DFT results

One impact of a neutral 8 eV He atom on bare (100) face of W (target at 0 K, bombarded at normal incidence, line of incidence 1.18 Å from W in the surface plane and 1.37 Å from W 1.5 Å beneath it, depth zero at the highest host atom, negative on the vacuum side) was studied in r²SCAN molecular dynamics (remark: one trajectory, not a mean), where its projectile depth after 23.8 fs equals 0.05 Å, its projectile depth after 25.9 fs equals 0.13 Å, its projectile depth after 37.1 fs equals -0.18 Å, its projectile depth after 45.8 fs equals -1.37 Å, its projectile depth after 53.2 fs equals -2.59 Å and its projectile depth after 60.3 fs equals -3.81 Å.